1. amorphous In-Ga-Zn oxide (In:Ga:Zn = 2:1:2), O atom (bonded to 1 In, 1 Ga and 1 Zn; to 1 In, 1 Ga and 2 Zn without the defect; 3.17 Å from the defect) at an O vacancy holding one H (charge +1; as H on metal; the missing O was bonded to 3 In and 1 Zn; nearest metals Zn at 1.8 Å, In at 2.2 Å, In at 2.4 Å, In at 2.6 Å and In at 3.2 Å): DFT-r2SCAN (remark: not checked against measurements; a learned potential made the glass; without the cell's charged background, about 0.2 eV higher per unit of positive charge; with the core hole its sign may differ) initial-state O 1s binding-energy shift (relative to its element's mean in the defect-free film) -0.26 eV, initial-state O 1s binding-energy shift (relative to the same atom without the defect) -0.20 eV